Computed values

| compound | symmetry | case | theory | result |
|---|---|---|---|---|
| RbNa₅S₆ | Amm2, #38 | (010) biaxial strain, ε = -1.5% | DFT (LDA) | distance from sulfur to the furthest atom in its first coordination sphere 2.149 Å; out-of-plane strain normal to (010) 1.261 % |
| C54-TiSi₂ | - | (001) biaxial strain, ε = +1% | PET-OMat-S (machine-learned potential) | strain-induced change in total energy 2.357 meV/atom; average in-plane normal stress (+ tensile, − compressive) 2.673 GPa |
| MgZrTa₂O₈ | Cm, #8 | (001) biaxial strain, ε = +3% | DFT-PBE | average in-plane normal stress (+ tensile, − compressive) 8.208 GPa |
| LiRh₃ | Imm2, #44 | (100) biaxial strain, ε = +0.8% | DFT-PBE | distance from rhodium to the furthest atom in its first coordination sphere 2.750 Å; out-of-plane strain normal to (100) -0.455 % |